Simulation summary

| Formula | Space group | Method | Result |
|---|---|---|---|
| SrLaCoO4 | Cmcm | r²SCAN+U | mean vibrational wavenumber of the Sr sublattice 160 cm⁻¹; mean vibrational wavenumber of the La sublattice 140 cm⁻¹; mean vibrational wavenumber of the Co sublattice 320 cm⁻¹; mean vibrational wavenumber of the O sublattice 381 cm⁻¹ |
| As1 P3 | Pm | r²SCAN+rVV10 | mean vibrational wavenumber of the As sublattice 156 cm⁻¹; mean vibrational wavenumber of the P sublattice 257 cm⁻¹ |